DFT results

Ti in place of one Sc atom 2.6 Å below the Sc-terminated ScSi(010) surface, axes c < a < b by rev-vdW-DF2 => height of Ti relative to the top atomic plane of the clean surface -2.58 Å, shift of Ti from its lattice site 0.05 Å, r(Ti–nearest Si) 2.69 Å, r(Ti–nearest Sc) 3.13 Å, net charge on titanium (Bader partitioning) 1.07 e, maximum host-atom displacement Δr_max 0.08 Å
Ti in place of one Si atom 2.6 Å below the Si/Ti-terminated Ti5Si3(0001) surface by rev-vdW-DF2 => height of Ti relative to the top atomic plane of the clean surface -2.53 Å, shift of Ti from its lattice site 0.18 Å, d(Ti–nearest Ti) 2.62 Å, r(Ti–nearest Si) 2.74 Å, net charge on titanium (Bader partitioning) -0.15 e, maximum host-atom displacement Δr_max 0.21 Å
Ti in place of one Al atom in the top plane of the Al/Ru-terminated RuAl(110) surface by rev-vdW-DF2 => height of Ti relative to the top atomic plane of the clean surface -0.04 Å, shift of Ti from its lattice site 0.04 Å, r(Ti–nearest Ru) 2.54 Å, r(Ti–nearest Al) 2.97 Å, net charge on titanium (Bader partitioning) 1.18 e, maximum host-atom displacement Δr_max 0.05 Å
substitutional Ti on one Si site 0.5 Å below the Si-terminated (112) surface of tetragonal MoSi₂, Ti relaxes off the site by rev-vdW-DF2 => height of Ti relative to the top atomic plane of the clean surface 0.29 Å, shift of Ti from its lattice site 1.32 Å, r(Ti–nearest Si) 2.46 Å, r(Ti–nearest Mo) 2.70 Å, net charge on titanium (Bader partitioning) 1.07 e, maximum host-atom displacement Δr_max 1.08 Å
Ti in place of one Ru atom 0.2 Å below the Ru/Si-terminated CsCl-type RuSi(110) surface by rev-vdW-DF2 => height of Ti relative to the top atomic plane of the clean surface 0.08 Å, shift of Ti from its lattice site 0.25 Å, r(Ti–nearest Si) 2.65 Å, r(Ti–nearest Ru) 2.91 Å, net charge on titanium (Bader partitioning) 1.20 e, maximum host-atom displacement Δr_max 0.18 Å
single Ti-for-Ru substitution in the uppermost atomic plane of Ru(0001) by rev-vdW-DF2 => height of Ti relative to the top atomic plane of the clean surface 0.10 Å, shift of Ti from its lattice site 0.10 Å, r(Ti–nearest Ru) 2.65 Å, net charge on titanium (Bader partitioning) 1.22 e, maximum host-atom displacement Δr_max 0.04 Å
Ti_Ni in δ-Ni₂Si(100) (Ni-terminated, 0.7 Å below the surface), axes b < a < c by rev-vdW-DF2 (remark: a host atom moved far off its site) => height of Ti relative to the top atomic plane of the clean surface -0.67 Å, shift of Ti from its lattice site 0.56 Å, r(Ti–nearest Ni) 2.36 Å, r(Ti–nearest Si) 2.50 Å, net charge on titanium (Bader partitioning) 1.22 e, maximum host-atom displacement Δr_max 1.20 Å